First-principles data

Zr segregant at the Ti-terminated Ru(0001)/TiN(111) coincidence interface (most stable solute position, Γ = 1/1.01 atoms/nm², 16:13 interface supercell, twisted by 13.9°, TiN lattice strained 0.3% and 0.3%) was studied in DFT (r2SCAN) (remark: an idealized interface, with no sites tried inside the TiN), where its closest Zr-Ru separation at the solute atom equals 2.63 Å, its Bader charge on the Zr solute atom equals 1.59 e, its local magnetic moment of the Zr solute from Hirshfeld analysis equals 0.00 μB and its Voronoi cell volume of the Zr solute equals 14.7 Å3.
Within DFT (r2SCAN), Zr at the (11-24)[1-100] symmetric tilt grain boundary in hcp Ru (most stable site, one solute atom per 0.65 nm²) is found to have a closest Zr-Ru separation at the solute atom of 2.81 Å, a Bader charge on the Zr solute atom of 1.62 e and a Voronoi cell volume of the Zr solute of 16.7 Å3.